DD-RSH-CAM with spin-orbit coupling gives BeN4Si2Zn (#82) a theoretical bandgap difference (lowest direct − fundamental, DD-RSH-CAM) of 0.18 eV.
DD-RSH-CAM with spin-orbit coupling gives RbYO2 (R-3m) a theoretical bandgap difference (lowest direct − fundamental, DD-RSH-CAM) of 0.18 eV.
DD-RSH-CAM with spin-orbit coupling gives LiPSr (#62) a theoretical bandgap difference (lowest direct − fundamental, DD-RSH-CAM) of 0.00 eV.
DD-RSH-CAM with spin-orbit coupling predicts that YAl3O6 (C2/c) has a theoretical bandgap difference (lowest direct − fundamental, DD-RSH-CAM) of 0.28 eV.
DD-RSH-CAM with spin-orbit coupling predicts that CsMg(BF4)3 (R-3) has a theoretical bandgap difference (lowest direct − fundamental, DD-RSH-CAM) of 0.01 eV.
DD-RSH-CAM with spin-orbit coupling gives Ga2O3 (#12) a theoretical bandgap difference (lowest direct − fundamental, DD-RSH-CAM) of 0.00 eV.
DD-RSH-CAM with spin-orbit coupling predicts that NaSbO3 (Fd-3m) has a theoretical bandgap difference (lowest direct − fundamental, DD-RSH-CAM) of 0.02 eV.
DD-RSH-CAM with spin-orbit coupling gives Bi2O3 (#43) a theoretical bandgap difference (lowest direct − fundamental, DD-RSH-CAM) of 0.25 eV.
DD-RSH-CAM with spin-orbit coupling gives NaGaTe2 (I4/mcm) a theoretical bandgap difference (lowest direct − fundamental, DD-RSH-CAM) of 0.25 eV.
DD-RSH-CAM with spin-orbit coupling predicts that F3La (#59) has a theoretical bandgap difference (lowest direct − fundamental, DD-RSH-CAM) of 0.49 eV.